compound	symmetry	case	theory	remark	ΔE_sub [eV]
TiMoB4	P6/mmm	O substituting for B, 1 in 16	HSE06	-	1.47
ordered CdS0.75Te0.25	#6	Tl_Cd defect (site 2 of 4), 1 in 16	PBEsol+D3(BJ)	doubtful: it includes the strain energy of another functional's geometry	1.19
InCuGeO4	#9	Ga_Ge defect, 1 in 4	vdW-DF2	doubtful: it includes the strain energy of another functional's geometry	-0.74
Sn2Co	#140	Ru_Co defect, 1 in 8	r2SCAN+rVV10	-	-0.67
orthorhombic Ba2SiO4	#62	Ge_Si defect, 1 in 4	SevenNet-l3i5 (machine-learned potential)	-	3.61
C15 TiCo2	Fd-3m	Zn substituting for Ti, 1 in 8	optB86b-vdW	doubtful: it includes the strain energy of another functional's geometry	0.92
AlMoV2	#131	Re_Mo defect, 1 in 8	r2SCAN	-	-0.66
CuZrGeAs	#129	Ag_Cu defect, 1 in 8	SG4	doubtful: it includes the strain energy of another functional's geometry	0.65